amorphous SiO₂ surface bearing 4.1 OH groups per nm², triethylaluminium adsorbed on a full inhibitor layer of (dimethylamino)trimethylsilane (bound by SiMe3(NMe2) + H* → SiC3H9* + C2H7N; 2.8 per nm²), less one molecule per cell,, 1.45 nm² cell, gas at 10 Pa
functional: transition-state theory on rev-vdW-DF2//r2SCAN+rVV10
remark: not checked against measurements; one patch of a glass that a learned potential made; the slab has a lower form; with estimated vibrations
log10 of the equilibrium site occupancy (fraction of sites) by the intact molecule at 250 °C, neglecting reactions: -7.0

clean copper (111) surface, tetrakis(dimethylamido)zirconium adsorbed on a full inhibitor layer of acetylacetone (enol) (bound by Hacac → C5H7O2* + ½ H2; 2.7 per nm²), less one molecule per cell,, 1.48 nm² cell, gas at 10 Pa
functional: transition-state theory on optB88-vdW//r2SCAN+rVV10
remark: not checked against measurements; the inhibitors move aside, over an unknown barrier; with estimated vibrations
log10 of the equilibrium site occupancy (fraction of sites) by the intact molecule at 250 °C, neglecting reactions: -9.8

amorphous Si3N4 with 4.3 NH2 and 4.3 NH per nm², HfCl4 adsorbed on a full inhibitor layer of dichlorodimethylsilane (bound by SiMe2Cl2 + H* → SiC2H6Cl* + HCl; 2.6 per nm²), 1.16 nm² cell, gas at 10 Pa
functional: transition-state theory on r2SCAN+rVV10
remark: not checked against measurements; one patch of a glass that a learned potential made; the slab has a lower form; with estimated vibrations
log10 of the equilibrium site occupancy (fraction of sites) by the intact molecule at 250 °C, neglecting reactions: -8.7

clean ruthenium (0001) surface, HfCl4 adsorbed on a full inhibitor layer of methanesulfonic acid (bound by MeSO3H → CH3SO3* + ½ H2; 5.7 per nm²), 1.57 nm² cell, gas at 10 Pa
functional: transition-state theory on r2SCAN+rVV10
remark: not checked against measurements; with estimated vibrations
log10 of the equilibrium site occupancy (fraction of sites) by the intact molecule at 250 °C, neglecting reactions: 0.0

bare a-Al₂O₃, MoCl5 adsorbed, 1.11 nm² cell, gas at 10 Pa
functional: transition-state theory on rev-vdW-DF2//r2SCAN+rVV10
remark: this method missed its lab check on desorption; one patch of a glass that a learned potential made; the adsorbed molecule has a nearly broken bond
log10 of the equilibrium site occupancy (fraction of sites) by the intact molecule at 250 °C, neglecting reactions: 0.0

clean tungsten (110) surface, bis(cyclopentadienyl)dihydridomolybdenum adsorbed on a full inhibitor layer of (dimethylamino)trimethylsilane (bound by SiMe3(NMe2) → SiC5H14N* + ½ H2; 2.0 per nm²), less one molecule per cell,, 1.48 nm² cell, gas at 10 Pa
functional: transition-state theory on rev-vdW-DF2//r2SCAN+rVV10
remark: not checked against measurements; with estimated vibrations
log10 of the equilibrium site occupancy (fraction of sites) by the intact molecule at 250 °C, neglecting reactions: 0.0